First-principles data

| compound | space group | theory | result | experiment |
|---|---|---|---|---|
| tetragonal SnPd5Mn | P4/mmm | r2SCAN | unscreened Drude plasma frequency ħω_p 5.39 eV; lowest unscreened intraband plasma energy over electric-field directions 5.18 eV; energy of the lowest-lying plasmon 9.09 eV; plasmonic quality factor −ε_1/ε_2 at 633 nm 0.10; opaque-surface solar absorptance α_sol 39 %; VLT (10 nm film) 19 % | - |
| orthorhombic Tl4AtBr3 | Cmmm | r2SCAN+rVV10 | zz component of the At electric-field-gradient tensor in its principal axis system 3.38 ×10²¹ V/m²; η of the EFG at At 0.92 | - |
| monoclinic RhAuSe4 | P2/m | r2SCAN | mean net atomic charge of Au from Bader analysis 0.16 e; mean net atomic charge of Rh from Bader analysis 0.33 e; mean net atomic charge of Se from Bader analysis -0.12 e | - |
| orthorhombic SnZr3C | Cmcm | r2SCAN | Drude plasma frequency 3.75 eV; Fermi velocity v_F (rms) 4.66 ×10⁵ m/s; bulk resistivity × electron mean free path 17.0 ×10⁻¹⁶ Ω m²; minimum plasma frequency 2.50 eV; largest principal value of ω_p 4.98 eV; resistivity–mean free path product along the best axis 10.1 ×10⁻¹⁶ Ω m² | - |
| InTe-II | - | r2SCAN+rVV10 | bulk modulus B 50 GPa | bulk modulus = 69.7 GPa (6-coordinate) |
| Pd6Al | R-3m | r2SCAN | mean net atomic charge of Pd from Bader analysis -0.30 e; mean net atomic charge of Al from Bader analysis 1.82 e | - |
| cubic InZnCoZr | F-43m | r2SCAN | mean net atomic charge of Zr from Bader analysis 1.30 e; mean net atomic charge of Co from Bader analysis -0.82 e; mean net atomic charge of Zn from Bader analysis -0.40 e; mean net atomic charge of In from Bader analysis -0.07 e | - |
| triclinic MoTe4Br | P-1 | r2SCAN+rVV10 | 45 component of the elastic stiffness tensor in Voigt notation -2.3 GPa; 46 component of the elastic stiffness tensor in Voigt notation 0.3 GPa; 56 component of the elastic stiffness tensor in Voigt notation -0.3 GPa | - |